First-principles data

According to GGA-PBE, monoclinic Ge2STe in Cm ([100] axis strained by +2.4%, remaining dimensions unchanged) has a m_e* of 0.18 m0.
At the GGA-PBEsol level, cubic cesium auride (CsAu) in Pm-3m (in the unit cell of RbAu) shows a m_e* of 0.18 m0.
At the r²SCAN level, tetragonal magnesium lanthanum lutetium oxide (MgLaLuO4) in I4mm (at p = 6 GPa) shows a m_e* of 0.54 m0.
At the GGA-PBEsol level, cubic SZO in Pm-3m shows a m_e* of 0.49 m0.
According to r²SCAN, monoclinic hafnium zirconium oxide (HfZr3O8) in C2/m (at p = 4 GPa) has a m_e* of 0.88 m0.
According to PBE+D3(BJ), triclinic SiPCl in P1 ([001] axis strained by +1.6%, remaining dimensions unchanged) (remark: doubtful: it relaxed to a cell whose proportions differ from the given one's by over 8%) has a m_e* of 0.85 m0.
According to GGA-PBE, monoclinic SnSi5C6 in C2 (at p = 20 GPa) has a m_e* of 0.29 m0.
According to LDA, monoclinic yttrium gallium aluminum nitride (Y3Ga2Al3N8) in Pm (in the unit cell of In3Ga2Al3N8) has a m_e* of 0.32 m0.
According to GGA-PBE, orthorhombic yttrium orthoaluminate (YAlO3) in Imma (uniaxial strain ε = -0.75% along [001]) has a m_e* of 0.79 m0.
According to revTPSS, orthorhombic calcium bismuth niobium oxide (Ca2BiNbO6) in Pmm2 (remark: doubtful) has a m_e* of 2.25 m0.
At the PW91 level, trigonal rubidium silver chloride (RbAgCl2) in P-3m1 shows a m_e* of 0.37 m0.
According to optB88-vdW, trigonal hafnium tin sulfide (HfSnS4) in P-3m1 (uniaxial strain ε = -1.6% along [11-20]) (remark: doubtful) has a m_e* of 0.45 m0.
At the LDA level, trigonal MgPbSeTe in P3m1 shows a m_e* of 0.36 m0.
According to GGA-PBE, InNbO4 in P-4m2 (at 6 GPa) has a m_e* of 0.69 m0.
According to GGA-PBEsol, rhombohedral Zr2Si3C5 in R3m (remark: doubtful) has a m_e* of 1.16 m0.
According to r²SCAN, a sheet of Al2SeS has a m_e* of 0.53 m0.
At the GGA-PBEsol level, HT-clinoenstatite magnesium metasilicate shows a m_e* of 0.43 m0.
At the GGA-PBEsol level, rhombohedral scandium bismuth aluminum oxide (Sc2BiAlO6) in R3 shows a m_e* of 1.00 m0.
According to PBE+D4, tetragonal SrNa4Se2F2 in P4/mmm has a m_e* of 0.42 m0.
According to GGA-PBEsol, monoclinic indium gallium phosphide (InGa2P3) in Cm ([100] axis strained by +2.25%, remaining dimensions unchanged) has a m_e* of 0.09 m0.
According to r²SCAN, rhombohedral SnCs2Br3I3 in R3m (biaxially strained by +2% in the (11-20) plane, cell otherwise fixed) has a m_e* of 0.36 m0.
According to r²SCAN, MgZn3O4 in Pm has a m_e* of 0.24 m0.
At the GGA-PBEsol level, monoclinic TiSiN2O in Cc (remark: doubtful) shows a m_e* of 4.53 m0.
According to LDA, GaInO3 II (-1.5% (11-20) biaxial strain) has a m_e* of 0.21 m0.
According to r²SCAN, vacancy-ordered double perovskite cesium hexachlorotitanate has a m_e* of 3.08 m0.
According to GGA-PBEsol, rhombohedral cadmium indium aluminum oxide (CdInAlO4) in R3m has a m_e* of 0.22 m0.
At the GGA-PBEsol level, tetragonal manganese tantalate (MnTa2O6) in P42/mnm shows a m_e* of 1.36 m0.
At the r²SCAN level, AsF5 in P63/mmc shows a m_e* of 0.82 m0.
At the PBE+D3 level, a sheet of Bi2Te2Se shows a m_e* of 0.10 m0.
At the PBE+U level, B4 zinc oxide (uniaxial strain ε = +2% along [1-100]) shows a m_e* of 0.21 m0. Experimentally, unstrained ZnO (hexagonal, P63mc) has an electron mass of 0.27 m_e (300 K).
According to GGA-PBEsol, ScInN2 in P4/mmm has a m_e* of 0.09 m0.
At the LDA level, HgZn3S4 in P3m1 (-0.75% biaxial strain in the (0001) plane) shows a m_e* of 0.11 m0.